{"compound": "polar o-HfO2 co-doped on the cation sublattice with Ba (6.25%) and Mo (6.25%)", "system": "stress-free, one quasi-random Hf28Ba2Mo2O64 cell", "method": "r2SCAN+rVV10", "remark": "not checked against measurements", "⟨ε∞⟩": 4.97}